First-principles data

formula & system & functional & remark & valence band maximum relative to the vacuum above (at 0.78 of the way from Γ to X) [eV] & conduction band minimum relative to the vacuum above (at 0.77 of the way from Γ to Y) [eV] \\
\hline
monolayer GeSe in the SnS structure & -1% in-plane biaxial strain, relaxed starting from a polar phase & r2SCAN+rVV10 & not checked against measurements & -4.820 & -3.415 \\